DFT results

Formula	Symmetry	Theory	Remark	B/G	Longitudinal sound velocity [km/s]	S-wave velocity VS [km/s]	Average sound speed v_avg [km/s]	TD [K]	Lower limit of lattice thermal conductivity [W/(m·K)]
HfMg2N4Zr	P2/m, No. 10	r²SCAN	-	1.40	7.43	4.50	4.97	658	1.8
Au5Cu2Pd2	P-1, No. 2	r²SCAN	metallic, and in good metals electrons carry most of the heat	4.46	3.67	1.52	1.72	205	0.60
CsF6PuRb2	P21/c, No. 14	r²SCAN	-	2.87	2.76	1.34	1.51	158	0.37
Mg2MoO6Ta	R3, No. 146	r2SCAN+U	-	1.95	7.00	3.86	4.30	574	1.6